Computed values

LiBaNbO4 (space group I-4) by HSE06 => formation energy -2.79 eV per atom
Cs3PdSb (space group I-43m) by r2SCAN+rVV10 => density 4.98 g/cm³, E_compound − E_competing phases 200 meV atom⁻¹, cohesion energy 2.18 eV per atom, DOS(EF) 0.14 per eV per atom
orthorhombic ReO2 by r2SCAN => maximum on-site magnetic moment 0.33 μB, μ_0M_s 0.00 T, energy advantage of parallel spin alignment over the best alternative arrangement -25.3 meV per magnetic atom
C5H2NCl5 (space group P1) by r2SCAN+D4 => net magnetic moment μ 0.00 μ_B/atom